Simulation summary

Calculations on ferrielectric CIPS with r2SCAN+rVV10 yield an enthalpy of formation of -0.45 eV/atom.
With r2SCAN, we obtain for Mn$_3$AlC (Pm-3m, no. 221) an enthalpy of formation of -0.18 eV/atom.
With r2SCAN, we obtain for Ba$_2$Ni$_2$I (R-3m, no. 166) an enthalpy of formation of -0.64 eV/atom.
Calculations on γ-calcium orthogermanate with r2SCAN yield an enthalpy of formation of -2.80 eV/atom.
With r2SCAN, we obtain for Cu2BeSnTe4 (I-4) an enthalpy of formation of -0.24 eV/atom.
Calculations on CsHoZnTe$_3$ (Cmcm, no. 63) with HSE06 yield an enthalpy of formation of -1.29 eV/atom.
With r2SCAN+rVV10, we obtain for LiSrSb$_2$ (P4/nmm, no. 129) an enthalpy of formation of -0.77 eV/atom.
With r2SCAN, we obtain for Sr$_3$Al$_3$Ge$_2$SbO$_{14}$ (P321, no. 150) an enthalpy of formation of -2.77 eV/atom.